First-principles data

With DFT (LDA), we obtain for GaBP2 (space group P-4m2) (+2.4% biaxial strain in the (110) plane, other dimensions held) a calculated direct gap Eg,dir of 0.649 eV. With evGW@r²SCAN, we obtain for InB3N4 (space group Cm, no. 8) ((001) in-plane biaxial strain of +1%, no out-of-plane cell relaxation) a calculated direct gap Eg,dir of 1.955 eV. Calculations on YScInN3 (space group Imm2, no. 44) with mTASK yield a calculated direct gap Eg,dir of 2.694 eV. Calculations on Zn6SnO8 (space group Fm-3m, no. 225) with hybrid DFT (HSE06) yield a calculated direct gap Eg,dir of 2.909 eV.